DFT results

Within r²SCAN+rVV10, GePb8C3 [P3m1] (under biaxial strain of -0.5% in the (0001) plane) is found to have an out-of-plane strain normal to (0001) of 0.156 %. Within DFT-PBEsol, GdYP2 [R-3m] (+2.4% biaxial strain in the (0001) plane) is found to have an out-of-plane strain normal to (0001) of -1.942 %. In3GaAl3P7 [R3m] (under biaxial strain of +2% in the (0001) plane) was studied in DFT-HSE06, where its out-of-plane strain normal to (0001) equals -1.015 %. Within DFT-HSE06, CaCdPH [P63mc] (+2% biaxial strain in the (0001) plane) is found to have an out-of-plane strain normal to (0001) of -1.638 %. Within DFT-r2SCAN, Ru3PtAl4 [R-3m] (under biaxial strain of +0.75% in the (0001) plane) is found to have an out-of-plane strain normal to (0001) of -0.500 %. HfSn3S7Se [R3m] (under biaxial strain of -1.6% in the (0001) plane) was studied in DFT-HSE06, where its out-of-plane strain normal to (0001) equals 0.716 %. Within DFT-r2SCAN, Mg4Rh2PtAu [R-3m] (under biaxial strain of +0.5% in the (0001) plane) is found to have an out-of-plane strain normal to (0001) of -0.274 %. Within DFT-PBEsol, NiCo4Ge2 [R-3m] (under biaxial strain of -1.5% in the (0001) plane) is found to have an out-of-plane strain normal to (0001) of 1.005 %.